In4Sc3Y5N12 in I-4m2, no. 119
functional: HSEsol
remark: doubtful: it includes the strain energy of another functional's geometry
energy of mixing from Sc2InN3 and Y2InN3 in the P4/mmm structure: 29.64 meV/atom